Simulation summary

[transition-state theory on optB88-vdW//r2SCAN+rVV10 (no better than guessing on published processes)] bare W(110) versus amorphous SiO2 with 4.1 OH per nm², initial uptake of bis(cyclopentadienyl)dimethylhafnium after the inhibitor acetic acid (100 Pa; a full layer wherever it stays), precursor at 10 Pa (remark: r2SCAN+rVV10 missed its lab check on sticking probabilities; first steps on ideal surfaces, not a film's selectivity; one patch of a glass that a learned potential made; the limits are for a further step that takes 1 s or no time; the slab has a lower form; this approach missed its lab check on selectivity; uptake on SiO2 may be too low; uptake on W(110) may be too low): lower limit of the common logarithm of the W(110)-to-SiO2 uptake-rate ratio at 150 °C = -75.1, log10(uptake rate on W(110) / uptake rate on SiO2) at 150 °C, upper limit = -70.0